Calculated properties

| formula | space group | system | theory | E_ads of COOH (MLIP energy and geometry, no DFT relaxation) [eV] | E_ads of HCOO (MLIP energy and geometry, no DFT relaxation) [eV] | adsorption energy of COOH relative to that of HCOO from a machine-learned interatomic potential (geometry optimized with the potential, not with DFT) [eV] |
|---|---|---|---|---|---|---|
| (0001)-oriented Sn4AuNi11Te8 surface | P63/mmc | - | learned potential, on a structure that it relaxed and DFT didn't | -0.23 | -0.39 | 0.16 |
| (0001)-oriented Al4Co5P2 surface | P-3m1 | slab: large | learned potential, on a structure that it relaxed and DFT didn't | 0.23 | -0.28 | 0.52 |